Computed values

Q: What does HSE06 give for a regular Si-Si bond with added 2 H near the interface of SiO2 on relaxed Si0.25Ge0.75(001) (depth in Si0.25Ge0.75 = 0.7 Å, relative to interface 2) (remark: one site in one model; not checked against measurements)?
A: The binding energy (positive if bound) relative to 2 separate atoms of interstitial H 8.6 Å into the Si0.25Ge0.75 (Fermi level at the VBM of Si0.25Ge0.75) is 2.33 eV, the binding energy (positive if bound) relative to 2 separate atoms of interstitial H 8.6 Å into the Si0.25Ge0.75 (Fermi level at mid-gap of Si0.25Ge0.75) is 2.90 eV and the binding energy (positive if bound) relative to 2 separate atoms of interstitial H 8.6 Å into the Si0.25Ge0.75 (Fermi level at the CBM of Si0.25Ge0.75) is 2.06 eV.